Computed values

Q: What does r2SCAN+rVV10 give for amorphous As10Se90 (remark: a learned potential made the glass)?
A: The mass per unit volume is 4.225 g/cm3, the elastic modulus is 12.438 GPa, the mean coordination number is 2.103, the avg. bond length is 2.377 Å and the per-atom formation energy is 0.062 eV per atom.

Q: What does r2SCAN+rVV10 give for amorphous Ge$_5$Sb$_{26}$Te$_{69}$ (at.%) (remark: a learned potential made the glass)?
A: The mass per unit volume is 5.855 g/cm3, the elastic modulus is 22.853 GPa, the mean coordination number is 2.640, the avg. bond length is 2.873 Å and the per-atom formation energy is 0.024 eV per atom.

Q: What does r2SCAN+rVV10 give for amorphous Si6Se94 (remark: a learned potential made the glass)?
A: The mass per unit volume is 4.059 g/cm3, the elastic modulus is 12.248 GPa, the mean coordination number is 2.113, the avg. bond length is 2.343 Å and the per-atom formation energy is 0.006 eV per atom.

Task: estimate the r2SCAN+rVV10 result for amorphous Zn56Ga29Zr15 oxide (remark: a learned potential made the glass).
Answer: volumetric mass density 5.45 g/cm3

Task: estimate the r2SCAN+rVV10 result for amorphous HfO$_2$-TiO$_2$ (molar ratio 65:35) (remark: a learned potential made the glass).
Answer: volumetric mass density 7.75 g/cm3

Task: estimate the r2SCAN+rVV10 result for amorphous HfO$_2$-SiO$_2$ (molar ratio 66:34) (remark: a learned potential made the glass).
Answer: volumetric mass density 6.83 g/cm3

Task: estimate the r2SCAN+rVV10 result for amorphous Si$_{31}$Te$_5$Se$_{64}$ (at.%) (remark: a learned potential made the glass).
Answer: volumetric mass density 3.36 g/cm3

Q: What does r2SCAN give for amorphous Co$_{42}$Fe$_{38}$B$_{20}$ (at.%) (remark: a learned potential made the glass)?
A: The volumetric mass density is 7.84 g/cm3.